DFT results

InAl2GaP2Bi2 (Amm2) was studied in WC (remark: doubtful: it includes the strain energy of another functional's geometry), where its energy of mixing ΔE_mix (reference states: InGa3P2Bi2 and InAl3P2Bi2, both in space group Amm2) equals 1.004 meV atom⁻¹.

Within DFT-r2SCAN, ordered Ni2Si0.5Ge0.5 (Imma) is found to have a softest optical mode frequency at q = 0 (negative if unstable) of 73.88 1/cm.